At the r2SCAN+rVV10 level, Y5BiTe5 (C2/m) shows an occupied Te 5s band centre relative to EF of -12.25 eV, a Te 5p PDOS per atom integrated over occupied states of 4.6 and an occupied Te 5p band centre relative to EF of -3.87 eV.

According to r2SCAN+rVV10, La6BiP2Te3 (C2/m) has an occupied Bi 6p band centre relative to EF of -2.18 eV, a P 3p PDOS per atom integrated over occupied states of 3.8, an occupied P 3p band centre relative to EF of -2.65 eV, a Te 5s PDOS per atom integrated over occupied states of 1.6, an occupied Te 5s band centre relative to EF of -11.83 eV and a Te 5p PDOS per atom integrated over occupied states of 4.4.

At the r2SCAN+rVV10 level, Y3ScSb4 (Cmmm) shows an occupied Sb 5p band centre relative to EF of -2.32 eV.

At the DFT-r2SCAN level, Gd2Mo2C3 (C2/m) shows an occupied C 2p band centre relative to EF of -3.37 eV.